compound; symmetry; case; theory; remark; result
Pb2HfTiO6; R3m; -; MACE-MPA-0 (machine-learned potential); -; lowest optical phonon at the zone centre (negative if imaginary) -30.93 cm⁻¹
Cd7ZnS4Te4; R3m; +3% uniaxial strain parallel to [0001]; PET-OMat-S (machine-learned potential); -; volume 30.6 Å³/atom
MoPI; P-6m2; under 4 GPa; rev-vdW-DF2; -; density of states within about 0.2 eV of the Fermi level 0.684 states/eV per atom
gray Se; -; +2% strain along [11-20], no Poisson relaxation; r²SCAN+D3(BJ); -; "mean distance to the nearest neighbour 2.381 Å; shortest distance from Se to its first shell of neighbours 2.381 Å; longest distance from Se to its first shell of neighbours 2.383 Å"
Co2Pd; Cmcm; spin-polarized, FM; LDA; -; net moment 1.23 μB/atom
PtZrTiS6; -; ultrathin sheet; RPBE; -; electron affinity 5.14 eV
PtSSe; C2/m; -2.4% (001) biaxial strain; LDA; -; "energy relative to the unstrained cell 15.43 meV/atom; mean in-plane stress, positive in tension -6.084 GPa"
YSc3In3N7; I4mm; +3.6% shear deformation between [110] and [001]; PET-OMat-S (machine-learned potential); -; "energy relative to the unstrained cell 6.288 meV/atom; shear stress 4.413 GPa"
RuCoPdSi6; Imm2; -; PET-OMat-S (machine-learned potential); -; lowest optical phonon at the zone centre (negative if imaginary) 88.94 cm⁻¹
NiCl2; R-3m; with the lattice vectors of NiBr2; rev-vdW-DF2; without LO-TO splitting; top optical phonon 236 cm-1
L12 Pd3Au; -; (110) biaxial strain, ε_∥ = +2%, ε_⊥ = 0; PBEsol; -; lowest optical phonon at the zone centre (negative if imaginary) 108.6 cm⁻¹
Hg2SSe; Cm; -; PBE; -; energy of formation -0.16 eV/atom